When NiAuSn2 in P-3m1 is calculated with HSE06 hybrid DFT (remark: doubtful: it includes the strain energy of another functional's geometry), the ΔHf is -0.23 eV atom⁻¹.
When InAl3AsSb3 in R3m is calculated with PBEsol+SOC (remark: doubtful: it includes the strain energy of another functional's geometry), the ΔHf is -0.14 eV atom⁻¹.
When indium gallium phosphide (InGa2P3) in Cc is calculated with DFT (PBEsol), the ΔHf is -0.33 eV atom⁻¹.
When Bi3O4Cl in P4/mmm is calculated with r2SCAN meta-GGA, the ΔHf is -1.35 eV atom⁻¹.
We ran OFR2 on Ca2RhCuGa in Imm2 and found that its ΔHf is -0.45 eV atom⁻¹.
When HgCd2STe2 in Cm is calculated with PET-OMAD-S (machine-learned potential), the ΔHf is -0.34 eV atom⁻¹.
When the Ca-Cu compound CaCu2 in Imma is calculated with optB88-vdW (remark: doubtful: it includes the strain energy of another functional's geometry), the ΔHf is -0.22 eV atom⁻¹.
We ran HSE06 hybrid DFT on the Pt-Cu-Al compound Pt2CuAl in P4/mmm and found that its ΔHf is -0.85 eV atom⁻¹.
We ran PET-OMat-S (machine-learned potential) on indium chloride (InCl) in Cmcm (remark: doubtful: it includes the strain energy of another functional's geometry) and found that its ΔHf is -0.97 eV atom⁻¹. Experimentally, InCl (P213) has a formation enthalpy of -44.5 kcal/mol (298 K).
When Hf4N2AsSb in P-6m2 is calculated with SevenNet-l3i5 (machine-learned potential) (remark: doubtful: it relaxed to a cell whose proportions differ from the given one's by over 8%), the ΔHf is -1.23 eV atom⁻¹.
We ran r2SCAN meta-GGA on copper mercury indium selenide (CuHg2InSe4) in Cm and found that its ΔHf is -0.39 eV atom⁻¹.
We ran HSE06 hybrid DFT on barium tin nitride (BaSnN2) in I-42d (remark: doubtful) and found that its ΔHf is -0.27 eV atom⁻¹.